crystal; symmetry; system; method; result
tetragonal Li2SrSiTe4; I-42m; (001) in-plane biaxial strain of +2.4%, no out-of-plane cell relaxation; HSE06; "mean nearest-neighbour (NN) spacing 2.733 Å; distance from strontium to the closest atom in its first coordination shell 3.541 Å; maximum first-shell Sr–neighbour separation r_max 3.631 Å"
Pt3Si2; P-3m1; on the lattice of Ir3Si2; r2SCAN; "mean nearest-neighbour (NN) spacing 2.413 Å; first-shell ⟨d⟩ at the Pt site 2.686 Å"
rhombohedral nickel metasilicate; R-3; -2.25% [0001] uniaxial strain, lateral dimensions fixed; HSE06; "mean nearest-neighbour (NN) spacing 1.798 Å; distance from silicon to the closest atom in its first coordination shell 1.751 Å; maximum first-shell Si–neighbour separation r_max 1.812 Å"
hexagonal Cd5Ba; P6/mmm; at the lattice parameters of BaAg5; r2SCAN; "mean nearest-neighbour (NN) spacing 2.934 Å; first-shell ⟨d⟩ at the Cd site 2.874 Å"
Be2CuInS4; I-42m; on the lattice of Be2CuGaS4; r2SCAN; "mean nearest-neighbour (NN) spacing 2.154 Å; mean bond length between the In site and its 4 nearest neighbours 2.406 Å"
trigonal Al2SeS; P3m1; at the lattice parameters of Ga2SeS; HSE06+D3; "mean nearest-neighbour (NN) spacing 2.379 Å; mean bond length between the Al site and its 4 nearest neighbours 2.426 Å"
rhombohedral tetraaluminium tricarbide; -; shear strain of +1.12% between the [1-100] and [0001] directions; r2SCAN; "mean nearest-neighbour (NN) spacing 1.961 Å; distance from aluminum to the closest atom in its first coordination shell 1.914 Å; maximum first-shell Al–neighbour separation r_max 2.161 Å"
orthorhombic AlGa4Sb5; Imm2; shear strain of +6.75% between the [001] and [010] directions; r2SCAN; "mean nearest-neighbour (NN) spacing 2.625 Å; distance from antimony to the closest atom in its first coordination shell 2.619 Å; maximum first-shell Sb–neighbour separation r_max 2.714 Å"
monoclinic In2KCsO2; Cm; shear strain of +3.6% between the [001] and [010] directions; HSE06; "mean nearest-neighbour (NN) spacing 2.421 Å; distance from indium to the closest atom in its first coordination shell 2.184 Å; maximum first-shell In–neighbour separation r_max 2.316 Å"
monoclinic Ti2Ta2CN3; Pm; at the lattice parameters of Ta2W2CN3; r2SCAN; "mean nearest-neighbour (NN) spacing 2.196 Å; mean bond length between the Ti site and its 6 nearest neighbours 2.213 Å"
monoclinic sulfur(VI) oxide; P21/c; (010) in-plane biaxial strain of +3%, no out-of-plane cell relaxation; r2SCAN+D3(BJ); "mean nearest-neighbour (NN) spacing 1.463 Å; distance from oxygen to the closest atom in its first coordination shell 1.408 Å; maximum first-shell O–neighbour separation r_max 1.631 Å"
orthorhombic PtSr2O4; Cmmm; at the lattice parameters of Ca2PtO4; r2SCAN; "mean nearest-neighbour (NN) spacing 2.126 Å; mean bond length between the Sr site and its 6 nearest neighbours 2.353 Å"
tetragonal Ag2InAu; P4mm; at the lattice parameters of AuInSn2; r2SCAN; "mean nearest-neighbour (NN) spacing 2.929 Å; first-shell ⟨d⟩ at the Ag site 3.230 Å"
orthorhombic Zn3Ba2; Immm; at the lattice parameters of Ca2Zn3; r2SCAN; "mean nearest-neighbour (NN) spacing 2.808 Å; mean bond length between the Ba site and its 15 nearest neighbours 3.406 Å"
hexagonal PbSn2Si; P-6m2; -3% [0001] uniaxial strain, lateral dimensions fixed; r2SCAN; "mean nearest-neighbour (NN) spacing 2.660 Å; distance from silicon to the closest atom in its first coordination shell 2.369 Å; maximum first-shell Si–neighbour separation r_max 2.685 Å"
In4P3Bi; Amm2; on the lattice of In4As3Bi; r2SCAN; "mean nearest-neighbour (NN) spacing 2.665 Å; mean bond length between the P site and its 4 nearest neighbours 2.670 Å"
YLuAl2O6; R-3; on the lattice of YScAl2O6; r2SCAN; "mean nearest-neighbour (NN) spacing 1.896 Å; mean bond length between the Lu site and its 6 nearest neighbours 2.166 Å"
monoclinic Nb2TiSrO8; C2/m; at the lattice parameters of SrGeNb2O8; HSE06; "mean nearest-neighbour (NN) spacing 1.887 Å; mean bond length between the Ti site and its 6 nearest neighbours 1.941 Å"
spinel ZnGa2O4; Fd-3m; -1.5% uniaxial strain along [111], other dimensions held; r2SCAN; "mean nearest-neighbour (NN) spacing 1.963 Å; distance from gallium to the closest atom in its first coordination shell 1.979 Å; maximum first-shell Ga–neighbour separation r_max 1.986 Å"
Cu3Si; P4/mmm; on the lattice of Ru3Si; PBEsol; "mean nearest-neighbour (NN) spacing 2.571 Å; first-shell ⟨d⟩ at the Cu site 2.681 Å"
orthorhombic NiSi2P3; Imm2; +3% [100] uniaxial strain, lateral dimensions fixed; r2SCAN; "mean nearest-neighbour (NN) spacing 2.223 Å; distance from phosphorus to the closest atom in its first coordination shell 2.196 Å; maximum first-shell P–neighbour separation r_max 2.292 Å"
YIn2SbTe6; Pm; on the lattice of BiIn2SbTe6; r2SCAN+rVV10; "mean nearest-neighbour (NN) spacing 2.939 Å; mean bond length between the Y site and its 6 nearest neighbours 3.081 Å"
orthorhombic GaAlLa2; Amm2; at the lattice parameters of La2AlSi; r2SCAN; "mean nearest-neighbour (NN) spacing 2.896 Å; mean bond length between the Ga site and its 2 nearest neighbours 2.570 Å"
Al3B2NAs4; R3m; on the lattice of Ga3B2NAs4; r2SCAN; "mean nearest-neighbour (NN) spacing 2.089 Å; first-shell ⟨d⟩ at the Al site 2.217 Å"